According to LDA, a N-for-O substitution (site 1 of 6) in ordered W0.5Mo0.5O3 (Pm) (1 in 24) (remark: doubtful) has a total spin magnetic moment of the cell of 1 μ_B and a highest spin magnetic moment among all atomic sites of 0.654 μ_B. At the WC level, an As-for-Se substitution in Cs2CaSe2 (C2/c) (1 in 12) (remark: doubtful) shows a calculated largest energy gap near the Fermi level of 1.365 eV. At the PET-OMAD-S (machine-learned potential) level, a neutral As-on-S antisite in Y8SiAs4S3 (R-3m) (32-atom cell, from the pure elements) shows a ΔEf of 1.31 eV. At the r2SCAN level, a (100)-oriented YScGa surface (P4/nmm) (10.6 Å film) shows a surface energy γ of 1.30 J/m². According to r2SCAN, Hf4InBi (Cmmm) has a N(E) within ~0.4 eV of EF of 0.604 states/eV per atom. According to MS1, Au7Ag3 (C2/m) has a N(E) within ~0.4 eV of EF of 0.269 states/eV per atom. At the LDA level, Ru2Cu7Al3 (P3m1) (remark: doubtful: it includes the strain energy of another functional's geometry) shows a ΔEf of -0.13 eV atom⁻¹. At the r2SCAN level, Fr8Hg2As3P (Pm) (remark: doubtful) shows a directionally averaged hole effective mass (harmonic mean) of 0.997 m₀. According to LDA, neutral F in an interstitial position in RbBeCl3 (Cmc21) (30-atom cell, from the pure elements) (remark: doubtful: it includes the strain energy of another functional's geometry) has a ΔEf of -1.57 eV. According to WC, an atomically thin sheet of HfS2 has an electron affinity χ of 5.15 eV. According to r2SCAN+D3(BJ), an atomically thin sheet of SiSbSe3 (R-3) (1 layer) has a conduction-band effective mass of 0.18 m₀. According to PET-OMat-S (machine-learned potential), TiTaMo2 (P4mm) has a bulk elastic modulus of 187 GPa.